YNiAsO (P4/nmm) / r2SCAN, from the Fermi surface / mean plasma frequency 4.09 eV
MgAu2Ga (P63/mmc) / r2SCAN, from the Fermi surface / mean plasma frequency 6.44 eV
CaTe2Br (Cmcm) / r2SCAN+rVV10, from the Fermi surface / mean plasma frequency 6.52 eV
Pd2ZnAl (Fm-3m) / r2SCAN, from the Fermi surface / mean plasma frequency 8.30 eV
BaRhH2 (P3121) / r2SCAN+rVV10, from the Fermi surface / mean plasma frequency 3.87 eV
alpha-NbPt3 / r2SCAN, from the Fermi surface / mean plasma frequency 3.74 eV
Rh3Ga5 (P-1) / r2SCAN+rVV10, from the Fermi surface / mean plasma frequency 1.84 eV
Ti3Se3S (P63/m) / r2SCAN, from the Fermi surface / mean plasma frequency 1.73 eV
Hf3AsSe3 (P63/m) / PBEsol, from the Fermi surface / mean plasma frequency 2.08 eV
LiCa2PtN2 (Pmmm) / r2SCAN+rVV10, from the Fermi surface / mean plasma frequency 4.14 eV
Lu2CoGa8 (P4/mmm) / r2SCAN, from the Fermi surface / mean plasma frequency 5.21 eV
Ca2Pt2Cd (Immm) / r2SCAN, from the Fermi surface / mean plasma frequency 4.97 eV
Nb5Ge2B (I4/mcm) / r2SCAN, from the Fermi surface / mean plasma frequency 3.35 eV
Hf6CoTe2 (P-62m) / r2SCAN+rVV10, from the Fermi surface / mean plasma frequency 3.39 eV
Li4Mg2Al5H5 (R-3m) / r2SCAN+rVV10, from the Fermi surface / mean plasma frequency 4.96 eV
Li6PdPt2 (P6/mmm) / r2SCAN+rVV10, from the Fermi surface / mean plasma frequency 5.90 eV
Nb5B8F2 (Immm) / r2SCAN, from the Fermi surface / mean plasma frequency 4.94 eV
Hf4Al3 (P6/mmm) / r2SCAN+rVV10, from the Fermi surface / mean plasma frequency 3.53 eV
NaScI3 (P-6c2) / r2SCAN+rVV10, from the Fermi surface / mean plasma frequency 1.87 eV
CaIrB2 (Pnma) / PBEsol, from the Fermi surface / mean plasma frequency 2.78 eV
LuIrB2 (Pnma) / r2SCAN, from the Fermi surface / mean plasma frequency 1.69 eV
Pd2InSb (Fm-3m) / r2SCAN, from the Fermi surface / mean plasma frequency 5.73 eV
NiAs-type NbS (P63/mmc) / r2SCAN, from the Fermi surface / mean plasma frequency 6.36 eV
CsCu6P2 (P4/mmm) / r2SCAN+rVV10, from the Fermi surface / mean plasma frequency 4.37 eV
KCu4P2 (P63/mmc) / r2SCAN+rVV10, from the Fermi surface / mean plasma frequency 4.12 eV
KBaPt2P2 (P-3m1) / r2SCAN, from the Fermi surface / mean plasma frequency 5.39 eV
Zr2PCl2 (R-3m) / a sum over the Fermi surface (r2SCAN on LDA's structure, without spin-orbit coupling) / mean plasma frequency 4.54 eV / lowest plasma frequency of any direction 0.56 eV / highest plasma frequency of any direction 5.55 eV / root-mean-square Fermi velocity 8.01 10⁵ m/s / resistivity times mean free path 19.7 10⁻¹⁶ Ω m² / resistivity times mean free path, along the best axis 13.2 10⁻¹⁶ Ω m²
AlB (P63/mmc) / r2SCAN, from the Fermi surface / mean plasma frequency 9.69 eV
LuSc3Sn3 (R3c) / r2SCAN, from the Fermi surface / mean plasma frequency 0.72 eV
BaLaNb2O6 (Fm-3m) / r2SCAN, from the Fermi surface / mean plasma frequency 4.01 eV
Fe8C (I4/mmm) / r2SCAN, from the Fermi surface / mean plasma frequency 4.36 eV
In2MoS2 (P3m1) / r2SCAN+rVV10, from the Fermi surface / mean plasma frequency 5.64 eV